Simulation summary

rev-vdW-DF2 run on HfHNF adsorbate on the Hf/N-terminated HfN(100) facet finished: d(Hf–H) in the adsorbate = 2.00 angstrom, d(Hf–N) in the adsorbate = 1.86 angstrom